Simulation summary

| compound | symmetry | case | functional | remark | result | experiment |
|---|---|---|---|---|---|---|
| BiSBr | P3m1 | - | r2SCAN+D3(BJ) | - | density 5.948 g/cm³; mean distance to the nearest neighbour 2.832 Å; lattice constant a 4.054 Å; lattice constant c 6.295 Å; mean distance from the Br site to its 3 nearest neighbours 3.049 Å | BiSBr (Pnma): density 6.83 g/cm³ (298 K, X-ray) |
| Ca<sub>2</sub>ZrS<sub>2</sub>Se<sub>2</sub> | I4/mmm | - | PET-OMat-S (machine-learned potential) | - | volume 26.1 Å³/atom | - |
| AgAlSnTe<sub>4</sub> | I-4 | - | optB88-vdW | - | hole mass (harmonic mean over directions) 0.214 m_e | - |
| MgSnF6 | P4/mmm | P4/mmm order with 33% unlike pairs | DFT (r2SCAN) | - | energy relative to the Fm-3m order 282.4 meV/atom | - |
| Cu<sub>3</sub>AuS<sub>2</sub> | R32 | uniaxial strain ∥ [0001]: +3% | SevenNet-l3i5 (machine-learned potential) | - | volume 20.0 Å³/atom | - |
| RbAs<sub>4</sub>N<sub>3</sub>O<sub>6</sub> | P6/mmm | same cell size and shape as KAs<sub>4</sub>N<sub>3</sub>O<sub>6</sub> | r2SCAN+D3(BJ) | - | median energy of the optical transitions 7.801 eV | - |
| SnPbMg<sub>2</sub>Se<sub>2</sub>Te<sub>2</sub> | P3m1 | under biaxial strain of -3% in the (0001) plane | hybrid DFT (HSE06) | - | onset of strong absorption (10 per μm) 2.714 eV; reflectance at 589 nm 27.41 %; refractive index at 589 nm 3.197; extinction coefficient at 589 nm 0.000; refractive index at 193 nm 1.509; extinction coefficient at 193 nm 1.713 | - |
| Ta<sub>3</sub>MgN | Cmcm | - | DFT-PBEsol | - | lowest optical phonon at the zone centre (negative if imaginary) 69.12 cm⁻¹ | - |
| W<sub>4</sub>Ge<sub>3</sub>Si<sub>5</sub> | Cm | under biaxial strain of +2.4% in the (010) plane | AM05 | - | volume 14.5 Å³/atom | - |
| Pt<sub>2</sub>Au<sub>3</sub> | R-3m | external pressure of 2 GPa | DFT-PBEsol | - | volume 16.0 Å³/atom | - |
| URhIn | P-62m | - | DFT-PBEsol | - | lattice constant a 7.120 Å; lattice constant c 4.110 Å; density 12.58 g/cm³; mean distance to the nearest neighbour 2.797 Å; shortest distance from U to its first shell of neighbours 2.964 Å; longest distance from U to its first shell of neighbours 3.310 Å | - |
| infinite-layer YNiO<sub>2</sub> | P4/mmm | - | hybrid DFT (HSE06) | - | calculated band gap 0.00 eV | - |
| ThS<sub>2</sub> | P4/nmm | - | DFT-PBEsol | - | lowest optical phonon at the zone centre (negative if imaginary) 44.88 cm⁻¹ | - |
| WSn<sub>3</sub>S<sub>5</sub>Se<sub>3</sub> | Cm | - | SevenNet-0 (machine-learned potential) | - | volume 25.1 Å³/atom | - |
| InS | Pnnm | ε = +1.5% along [001], all other strain components zero | DFT-PBEsol | doubtful: it relaxed to a cell whose proportions differ from the given one's by over 8% | mean electron mass 0.25 m_e | unstrained InS (orthorhombic, Pnnm): electron mass 0.4 m_e |
| NbWTe4 | - | sheet, +0.5% uniaxial strain in its plane, at right angles to a shortest lattice vector | DFT (r2SCAN) | - | transverse strain in the plane -0.058 % | - |
| Co<sub>6</sub>NiTa<sub>2</sub>Si<sub>2</sub> | P3m1 | - | BEEF-vdW | - | volume 12.3 Å³/atom | - |
| Ti₂SiCrC₄ | P3m1, No. 156 | keeping the Ti₂SiMoC₄ lattice | hybrid DFT (HSE06) | - | largest spin moment on one atom 2.156 μB | - |
| ZrTa<sub>2</sub>SiC<sub>4</sub> | P3m1 | - | HISS | - | elastic constant C33 281.3 GPa; elastic constant C44 55.70 GPa; Poisson's ratio (Hill average) 0.342; longitudinal speed of sound in a polycrystal 5.991 km/s; transverse speed of sound in a polycrystal 2.939 km/s; elastic Debye temperature 413.2 K | - |
| V3Fe4 | I4/mmm | +2% biaxial strain in the (001) plane | mBEEF | doubtful | density of states within about 0.2 eV of the Fermi level 0.485 states/eV per atom; spin polarisation near the Fermi level 0.82 %; largest spin moment on one atom 2.483 μB | - |
| CoPtIr2Si5 | P3m1 | - | OFR2 | doubtful: it includes the strain energy of another functional's geometry | energy of formation -0.42 eV/atom | - |
| CuIn2SbSe2 | I-4m2 | - | hybrid DFT (HSE06) | - | calculated smallest direct gap 0.262 eV | - |
| SrPb<sub>5</sub>Se<sub>6</sub> | C2/m | - | hybrid DFT (HSE06) | - | calculated smallest direct gap 1.412 eV | - |
| NbV2Si | Ama2 | +1% biaxial strain in the (100) plane, other dimensions held | DFT (r2SCAN) | - | density of states within about 0.2 eV of the Fermi level 1.318 states/eV per atom; energy relative to the unstrained cell 4.431 meV/atom; mean in-plane stress, positive in tension 4.324 GPa | - |